At the r2SCAN level, Sb-doped 4H-SiC (P6₃mc, 1.0×10²¹ cm⁻³, 2.08% of Si sites substituted) (periodic array of neutral dopants, site beside 4 C (hexagonal), at the undoped r2SCAN lattice, site symmetry 3m) (remark: not checked against measurements; another form is close in energy, and other methods may prefer it) shows a c-axis lattice strain upon cell relaxation of 0.340 %, a stress-free strain perpendicular to c of 0.309 %, a Δa/a per unit doping concentration of 3.17 Å³ and a computed energy gap change attributable purely to doping-induced lattice strain of -0.001 eV. According to r2SCAN, Ni substituting for Si at the metastable form of the coincidence interface of Si-terminated NiSi2(111) with O-terminated α-quartz SiO2(0001) (one antisite atom per 0.88 nm², matched at 7:4 surface cells, rotated by 19.1°, SiO2 strained by 2.4% and 2.4%) (remark: this method missed its lab check; an idealized interface, with no sites tried inside the SiO2; the partner has distorted; the clean interface may be only metastable; the fracture surfaces are metastable; the conductor would break within itself first; the bare oxygen-rich face may have a lower form) has a Rice–Wang change in the work of separation per antisite atom on the NiSi2 fracture surface (negative if embrittling) of -1.47 eV and a ΔW_sep/A, antisite atom on the NiSi2 fracture surface of -0.27 J m⁻². According to RPBE, Mn substituting for Ni at the Σ3 (112)[1-10] symmetric tilt grain boundary in CsCl-type NiAl (one solute atom per 0.80 nm²) (remark: not checked against measurements) has a Rice-Wang ΔW_sep per solute, most favorable free-surface site on either side of the fracture (< 0 embrittling) of -0.04 eV. According to B3LYP-D4/C-PCM, the first intermediate in the aqueous cleavage of the Si-Si bond of SiH(GeH3)(SiH3)-SiH3 (a cluster model of SiGe) by OH⁻ (3 further explicit waters, etchant at 1 mol/L, associative path; at this point: adduct) has a silicon–silicon separation along the bond to the leaving group of 2.333 Å, a new Si–O bond length of 1.776 Å and a ∠(new ligand–central atom–leaving group) of 104 degrees. According to ωB97M-V/SMD//B3LYP-D4, the aqueous Si(OSiH3)2(OH)-OSiH3 + OH⁻ reaction (Si–O cleavage, SiO2 cluster model) (3 further explicit waters, etchant at 1 mol/L, associative path) (remark: this method missed its lab check; the change with temperature is unreliable) has a Gibbs free energy barrier at 80 °C (largest rise from the reactants or any preceding minimum) of 74.7 kJ/mol and a lg(k/s⁻¹) per bond from Eyring theory at 80 °C and c(etchant) = 1 mol/L of 1.8. According to scalar-relativistic r²SCAN, an isolated neutral K–Kr atom pair (lowest electronic state found, the interaction energy over the bare nuclei's repulsion) (remark: not checked against measurements) has a screening function φ(2 Å) of 0.00114, a screening function φ(2.2 Å) of 0.000645, a screening function φ(2.4 Å) of 0.000357, a screening function φ(2.6 Å) of 0.000196, a screening function φ(2.8 Å) of 0.000108 and a screening function φ(3 Å) of 6.11e-05. At the DLPNO-CCSD(T)/CBS//B3LYP-D4 plus ωB97M-V/SMD solvation level, the reaction Cl2 + Ga(OH)2(PH2)(H2O) → PH2Cl + GaCl(OH)2(H2O) in aqueous solution (undissociated molecules at 1 mol/L in pure water, no explicit solvent) (remark: checked against only a few measurements) shows a Gibbs free energy of reaction at 25 °C of -267.2 kJ/mol. At the HSE06 ΔSCF on r²SCAN geometries level, a metal with a share of the trapped electrons at interstitial H (charge -1; with two electrons trapped on metals) in amorphous In-Ga-Zn oxide (In:Ga:Zn = 2:2:1) (remark: not checked against measurements; a learned potential made the glass; without the cell's charged background, about 0.2 eV higher per unit of positive charge; some sites may ionize in a larger cell; some sites aren't minima in HSE06; some sites include a lasting rearrangement of the glass; most sites are probably less stable than at charge +1) shows an avg. ΔBE(In 3d) (10 sites bonded to 3 O, vs. mean In BE of the defect-free film) of -0.31 eV, an avg. ΔBE(In 3d) (18 sites bonded to 4 O, vs. mean In BE of the defect-free film) of -0.45 eV, an avg. ΔBE(In 3d) (11 sites bonded to 5 O, vs. mean In BE of the defect-free film) of -0.55 eV, a Zn 2p BE shift vs. the defect-free film's Zn mean (average of 6 Zn sites) of -0.27 eV, a minimum Zn 2p core-level shift (CLS) across 6 Zn sites, referenced to the mean Zn binding energy in the defect-free film of -0.32 eV and a highest zinc 2p binding-energy shift among the 6 sites occupied by zinc, with that element's mean in the defect-free film taken as zero of -0.14 eV.